At the r2SCAN+rVV10 level, a Pt atom (bonded to 4 C, and to Ti of the surface) of intact adsorbed Pt(MeCp)Me3 on bare, unpassivated (100) TiN (coverage 0.86 × 10¹⁴ cm⁻²) (remark: partly dissociated, with a bond stretched by over 18%) shows a smallest bonded Pt–C distance of 2.08 angstrom, a max. Pt-C bond distance of 2.19 angstrom, a Pt(adsorbate)-Ti(surface) bond distance of 2.40 angstrom and a vertical distance above the highest heavy atom of the adsorbate-free surface of 2.6 angstrom.